InGe2Sb (space group I-42d), (114) surface; GGA-PBEsol; surface energy γ 0.56 J m-2
rhombohedral Zr8C5(01-15) (space group R-3m, rhombohedral); r²SCAN; surface energy γ 2.21 J m-2
tetragonal Nb5V2(001) (space group I4/mmm, tetragonal); GGA-PBEsol; surface energy γ 2.59 J m-2
orthorhombic Ti2ZnO(001) (space group Cmcm, orthorhombic); r²SCAN; surface energy γ 1.53 J m-2
Be2SnSiP4 (space group I-4), (100) surface; r²SCAN; surface energy γ 1.13 J m-2
Ti6ON2 (space group Pnnm), (103) surface; r²SCAN; surface energy γ 2.49 J m-2
tetragonal SrMg8Zn4(001) (space group I4/mmm, tetragonal); r²SCAN; surface energy γ 0.81 J m-2
triclinic CuGeO3(12-1) (space group P-1, triclinic); r²SCAN+U+rVV10; surface energy γ 1.31 J m-2
monoclinic HgBiSb(010) (space group C2/m, monoclinic); r²SCAN+rVV10; surface energy γ 0.39 J m-2
zinc blende SnGe(110); RPBE; surface energy γ 0.58 J m-2
tetragonal MgAs4(112) (space group P41212, tetragonal); r²SCAN+rVV10; surface energy γ 0.84 J m-2
monoclinic Ba4InI3(10-1) (space group P2/c, monoclinic); r²SCAN+rVV10; surface energy γ 0.36 J m-2
triclinic Y16PdAl15O48(11-1) (space group P-1, triclinic); GGA-PBEsol (remark: may be polar); surface energy γ 1.53 J m-2
cubic In2V2O7(211) (space group Fd-3m, cubic); r²SCAN+U+rVV10; surface energy γ 1.39 J m-2
orthorhombic Sc3Se(031) (space group Pnma, orthorhombic); r²SCAN; surface energy γ 1.11 J m-2
trigonal Pt3Be2(0001) (space group P-3m1, trigonal); r²SCAN; surface energy γ 2.17 J m-2
tetragonal Cr4Al(110) (space group I4/m, tetragonal); r²SCAN (remark: may be polar); surface energy γ 2.46 J m-2
hexagonal HfBeSi(10-12) (space group P63/mmc, hexagonal); r²SCAN; surface energy γ 2.07 J m-2
orthorhombic ZrTi2N4(023) (space group Cmcm, orthorhombic); r²SCAN; surface energy γ 1.68 J m-2
hexagonal HfCuGa(11-24) (space group P63/mmc, hexagonal); r²SCAN; surface energy γ 1.84 J m-2
ZnGaAlO4 (space group Cmcm), (201) surface; r²SCAN (remark: may be polar); surface energy γ 1.33 J m-2
SrRhBi2 (space group P4/nmm), (100) surface; r²SCAN+rVV10; surface energy γ 0.64 J m-2
Lu16Bi15NbO48 (space group P1), (1-10) surface; r²SCAN; surface energy γ 0.67 J m-2
orthorhombic SrGa2B2O7(111) (space group Cmcm, orthorhombic); r²SCAN; surface energy γ 1.09 J m-2